DFT results

[HSE06] Mn5Pb2Al [I4/mmm] (remark: doubtful: it relaxed to a cell whose proportions differ from the given one's by over 8%): formation energy = 0.15 eV per atom
[PBEsol] triclinic SrAg2GeS2Se2 [P1, No. 1], P1 site ordering, fraction of unlike pairs = 50%: formation energy = -0.70 eV per atom
[vdW-DF2] orthorhombic Mg2GaSbN4 [Pmn21, No. 31] (remark: doubtful: it includes the strain energy of another functional's geometry): formation energy = -0.51 eV per atom
[SevenNet-l3i5 (machine-learned potential)] orthorhombic AgCo5Al6 [Cmmm, No. 65]: formation energy = -0.51 eV per atom
[SCAN] ZrCr6Ge6 [P6/mmm] (remark: doubtful: it includes the strain energy of another functional's geometry): formation energy = -0.23 eV per atom
[PBEsol] monoclinic Rb2KNaCu2P2 [Pm, No. 6]: formation energy = -0.28 eV per atom
[PET-OMat-S (machine-learned potential)] rhombohedral Mo3Cr3Ge2 [R32, No. 155]: formation energy = -0.07 eV per atom
[PBEsol] rhombohedral PbMgSSe [R-3m, No. 166], R3m site ordering, fraction of unlike pairs = 12%: formation energy = -0.90 eV per atom
[PET-OMAD-S (machine-learned potential)] Mg4SnSe2Te3 [R3m]: formation energy = -0.85 eV per atom
[PBEsol] tetragonal Ag9Zn [P4/m, No. 83]: formation energy = -0.01 eV per atom
[PET-MAD-S 1.6 (machine-learned potential)] cubic ZrTa3C4 [Pm-3m, No. 221]: formation energy = -0.80 eV per atom
[optB88-vdW] orthorhombic Mo2VReS8 [Imm2, No. 44] (remark: doubtful: it includes the strain energy of another functional's geometry): formation energy = -1.01 eV per atom
[LDA] SbGaN2 [R-3m]: formation energy = 0.08 eV per atom
[HSE06] tetragonal MoPt3Si2 [P4/mmm, No. 123] (remark: doubtful: it includes the strain energy of another functional's geometry): formation energy = -0.26 eV per atom
[HSE06] tetragonal Rh3Zn2In [P4/mmm, No. 123]: formation energy = -0.60 eV per atom
[HSE06] tetragonal YGaSnSi [P4/mmm, No. 123]: formation energy = -0.41 eV per atom